Within RPBE//rev-vdW-DF2, the elementary step HCOOH* → CHOH* + O* on O-covered Ru(0001) with 9.8 preadsorbed O atoms per nm² (1.02 nm² of surface per periodic cell) (remark: the barrier may be too high, as the path starts above the reactants' lowest state) is found to have an activation barrier from the adsorbed reactant of 1.67 eV, a reverse activation barrier from the separately adsorbed products of 0.84 eV, an energy of the transition state relative to the gas-phase reactant of 1.56 eV and an energy of the transition state less that on the clean surface, both relative to the gas of 0.84 eV.
Within RPBE//rev-vdW-DF2, the reaction IrO(CH2CHCH2)* → IrO* + CH2CHCH2* on Ir(100) (remark: DFT didn't follow the whole path) is found to have an activation barrier from the adsorbed reactant of 1.17 eV.
Within RPBE//rev-vdW-DF2, the reaction Rh(hfac)(CO)2* → Rh(CO)2* + hfac* on Rh(111) precovered with 5.7 CO per nm² (1.57 nm² cell, hfac: hexafluoroacetylacetonate) (remark: the barrier may be too high, as the path starts above the reactants' lowest state; the reactant is unbound in this method, so this means little) is found to have an activation barrier from the adsorbed reactant of 1.01 eV.
the reaction AlCl3* → AlCl2* + Cl* on Al-terminated RuAl(100) precovered with 1.9 tmm per nm² (1.07 nm² cell, tmm: trimethylenemethane) was studied in RPBE//rev-vdW-DF2 (remark: the saddle has no imaginary mode on a rigid slab; the saddle is mainly another motion than the bond's breaking), where its activation barrier from the adsorbed reactant equals 1.25 eV and its energy of the transition state relative to the gas-phase reactant equals -0.06 eV.
the reaction (CH3)3CNH2* → CH3C(CH2)(CH3)NH2* + H* on Mo(110) precovered with 5.3 I per nm² (1.12 nm² cell) was studied in r²SCAN+rVV10//rev-vdW-DF2 (remark: the same calculation in rev-vdW-DF2 missed its lab check on clean surfaces' barriers), where its activation barrier from the adsorbed reactant equals 0.96 eV and its energy of the transition state less that on the clean surface, both relative to the gas equals 0.90 eV.
Within rev-vdW-DF2, the reaction AlH3(N(CH3)3)* → AlH2(N(CH3)3)* + H* on Al/Ni-terminated NiAl(110) precovered with 0.6 iPr-amd per nm² (1.64 nm² cell, iPr-amd: N,N'-diisopropylacetamidinate) (remark: this method missed its lab check on clean surfaces' barriers) is found to have an activation barrier from the adsorbed reactant of 0.08 eV and an energy of the transition state relative to the gas-phase reactant of -1.82 eV.